First-principles data

| compound | space group | theory | remark | result |
|---|---|---|---|---|
| TiZn3 | P63/mmc | r²SCAN | - | absorption of a small sphere in water (400 to 700 nm) 17 μm²/μm³; absorption of a small sphere in water (700 to 1350 nm) 5.3 μm²/μm³ |
| Heusler Ni$_{2}$NbGa | - | r²SCAN | - | nearest neighbours (Ni–Ga) 2.57 Å; nearest neighbours (Ni–Nb) 2.57 Å |
| NbCrCo | No. 38 | r²SCAN | - | energy of formation 0.04 eV per atom |
| CaAg$_{9}$Sn$_{2}$ | No. 166 | r²SCAN | - | energy of formation -0.03 eV per atom |
| Sn$_{4}$SbSe$_{7}$ | No. 8 | r²SCAN+rVV10 | metallic, and in good metals electrons carry most of the heat | bulk over shear modulus 2.04; longitudinal sound speed 3.09 km/s; transverse sound speed 1.68 km/s; mean sound speed 1.88 km/s; Debye temperature 186 K; minimum lattice thermal conductivity 0.40 W/(m K) |
| SrCuSi4O10 | P4/ncc | r²SCAN | - | hole mass (in the ab plane) 28 m_e |
| Co$_{2}$MnS$_{4}$ | No. 74 | r²SCAN | - | elastic constant (C11) 150 GPa; elastic constant (C12) 38.7 GPa; elastic constant (C13) 61.0 GPa; elastic constant (C22) 165 GPa; elastic constant (C23) 59.9 GPa; elastic constant (C33) 134 GPa |
| Y$_{2}$AgGa$_{2}$ | No. 12 | r²SCAN | - | nearest neighbours (Ga–Ga) 2.54 Å; nearest neighbours (Ag–Ga) 2.59 Å; nearest neighbours (Y–Ga) 3.05 Å |
| ErBiCl6 | C2 | r²SCAN+rVV10 shifted to the HSE06 gap | 4f levels left out | onset of direct absorption at 1 per μm 5.08 eV; theoretical onset above band gap 0.04 eV; onset of direct absorption at 10 per μm 5.12 eV; direct absorption at 589 nm 0.00 per μm; efficiency of an ideal solar cell 0.5 μm thick by direct absorption 0.0 % |
| Ca$_{2}$Pd$_{6}$P | No. 166 | r²SCAN | - | states at the Fermi level 0.26 per eV per atom |
| C9H13NO2S | P21 | r²SCAN+rVV10 | - | electrons per atom (filled shells, N 2p) 3.7; band centre from the valence band top (filled shells, N 2p) -5.33 eV; electrons per atom (filled shells, S 3p) 1.4; band centre from the valence band top (filled shells, S 3p) -7.53 eV |
| BaBi$_{2}$F$_{12}$ | No. 1 | r²SCAN+rVV10 | - | shear modulus 7.5 GPa; Young's modulus 20.3 GPa; Poisson ratio 0.35; density 5.64 g/cm³; hydrostatic bulk modulus 21.5 GPa; universal anisotropy index 8.2 |
| Sc$_{3}$Ni | No. 62 | r²SCAN | - | resistivity times mean free path along worst axis 27.5 ×10⁻¹⁶ Ω m² |
| Cr$_{2}$GeN | No. 166 | r²SCAN | - | elastic constant (C11) 223 GPa; elastic constant (C12) 87.0 GPa; elastic constant (C13) 86.3 GPa; elastic constant (C33) 266 GPa; elastic constant (C44) 77.4 GPa; elastic constant (C14) 2.0 GPa |
| AgPb$_{2}$NpS$_{5}$ | No. 36 | r²SCAN+rVV10 | - | energy above hull 70 meV/atom; cohesive energy 4.17 eV/atom; density 7.01 g/cm³; formation energy with spin-orbit coupling -0.822 eV/atom |
| Ca2BiVO6 | Cmc21 | r²SCAN | - | mean Bader charge (Ca) 1.62 e; mean Bader charge (Bi) 1.90 e; mean Bader charge (V) 2.22 e; mean Bader charge (O) -1.23 e |
| Mg3Rh2 | P4/mbm | r²SCAN | - | resistivity times mean free path along worst axis 66.1 ×10⁻¹⁶ Ω m² |
| KNa$_{2}$NbBr$_{8}$ | No. 2 | HSE | - | theoretical least direct gap 1.63 eV; theoretical band gap with spin-orbit coupling 1.56 eV |
| Ba$_{2}$(O$_{2}$)F$_{2}$ | No. 12 | r²SCAN | - | electron mass (along b) 0.68 m_e; electron mass (at 9° from [10−1]) 1.2 m_e; electron mass (at 9° from [101]) 9.5 m_e |
| Ni$_{3}$Pt$_{2}$Al$_{4}$ | No. 12 | r²SCAN | metallic, and in good metals electrons carry most of the heat | bulk over shear modulus 2.83; longitudinal sound speed 5.35 km/s; transverse sound speed 2.62 km/s; mean sound speed 2.95 km/s; Debye temperature 375 K; minimum lattice thermal conductivity 1.1 W/(m K) |
| AgGaCr$_{2}$O$_{8}$ | No. 147 | r²SCAN | - | nearest neighbours (Cr–O) 1.58 Å; nearest neighbours (Ga–O) 1.95 Å; nearest neighbours (Ag–O) 2.52 Å |
| Rb3CeSc2Se6 | C2/m | r²SCAN+rVV10 | - | net moment 0.08 μB per atom |
| Sr$_{2}$LaCu$_{2}$GaO$_{7}$ | No. 46 | r²SCAN | - | hole mass (along b) 0.35 m_e; hole mass (along c) 0.53 m_e |
| KOsOBr$_{4}$ | No. 12 | r²SCAN+rVV10 | - | bulk modulus 30 GPa |
| Fr$_{2}$NpCl$_{6}$ | No. 225 | r²SCAN+rVV10 | - | magnetisation 0.12 T |
| BiMnO$_{4}$ | No. 109 | r²SCAN+U | - | nearest neighbours (Mn–O) 1.94 Å; nearest neighbours (Bi–O) 2.10 Å |
| Ba$_{2}$CuSi$_{2}$O$_{7}$ | No. 15 | r²SCAN | - | nearest neighbours (Si–O) 1.60 Å; nearest neighbours (Cu–O) 1.93 Å; nearest neighbours (Ba–O) 2.62 Å |
| Ag$_{2}$AsS$_{2}$ | No. 12 | r²SCAN | - | band centre from the Fermi level (filled shells, S 3p) -3.61 eV |
| CaZrNi$_{2}$ | No. 123 | r²SCAN | - | shear modulus 37.1 GPa; Young's modulus 96.4 GPa; Poisson ratio 0.30; density 5.64 g/cm³; hydrostatic bulk modulus 79.3 GPa; universal anisotropy index 0.46 |
| Hf$_{4}$MoZn$_{3}$ | No. 123 | r²SCAN | - | elastic constant (C11) 192 GPa; elastic constant (C12) 109 GPa; elastic constant (C13) 100 GPa; elastic constant (C33) 166 GPa; elastic constant (C44) 75.4 GPa; elastic constant (C66) 81.1 GPa |
| Na$_{4}$Co$_{7}$(PO$_{4}$)$_{6}$ | No. 8 | r²SCAN+U | - | electrons per atom (filled shells, Co 3d) 7.2; band centre from the valence band top (filled shells, Co 3d) -2.92 eV; electrons per atom (filled shells, P 3p) 1.1; band centre from the valence band top (filled shells, P 3p) -6.31 eV; electrons per atom (filled shells, O 2p) 5.1; band centre from the valence band top (filled shells, O 2p) -4.11 eV |
| TlInCl2 | Amm2 | r²SCAN+rVV10 | - | theoretical least direct gap with spin-orbit coupling 1.57 eV |